Crystal  Symmetry  Case  experiment  Theory  Remark  Result
ordered Hf0.5Ti0.5O2  I-4m2  +1.6% biaxial strain in the (001) plane  Hf0.5Ti0.5O2 (orthorhombic, Pbcn): optical gap 3.42 eV (film, as deposited, indirect allowed transition, XPS Hf:Ti 0.48:0.52, optical absorption)  r2SCAN  -  computed band gap Eg 2.50 eV
NbWMo2S8  Cm  -  -  LDA  doubtful: the average over energy may be far from the value at the Fermi level itself, and can even change the other way  D(E) averaged from about 0.4 eV below to about 0.4 eV above EF 0.235 states/eV per atom